Computed values

reaction Ru(EtCp)(dmpd)* → Ru(EtCp)* + dmpd* on Ru(10-15) precovered with 5.9 NH per nm², 1.69 nm² cell, dmpd: 2,4-dimethylpentadienyl by RPBE//rev-vdW-DF2 (remark: the layer rearranges into a higher form than its reference, and a lower one may exist; the search may have missed a lower arrangement of the layer; the clean surface was searched harder than the layer) => energy of the transition state less that on the clean surface, both relative to the gas 2.70 eV
decomposition of surface-bound MoCl5 to surface-bound MoCl4 and Cl on Mo(321) with 5.4 coadsorbed Al atoms per nm², periodic surface cell of 1.11 square nanometres by rev-vdW-DF2 (remark: this method missed its lab check on clean surfaces' barriers; the clean surface was searched harder than the layer; the clean surface's value is doubtful) => energy of the transition state less that on the clean surface, both relative to the gas 2.20 eV
the reaction HCOOH* → COOH* + H* on Ir(211) precovered with 1.8 CH2CHCH2 per nm², 1.09 nm² cell by optB88-vdW//rev-vdW-DF2 (remark: the same calculation in rev-vdW-DF2 missed its lab check on clean surfaces' barriers; the clean surface's value is doubtful) => energy of the transition state less that on the clean surface, both relative to the gas 0.07 eV
decomposition of HCHO* into CH2* and O* over Rh(111) with MeCp preadsorbed at 1.9 × 10¹⁴ cm⁻², periodic surface cell of 1.57 square nanometres by RPBE//rev-vdW-DF2 (remark: the clean surface's cell may differ in width) => energy of the transition state less that on the clean surface, both relative to the gas -0.01 eV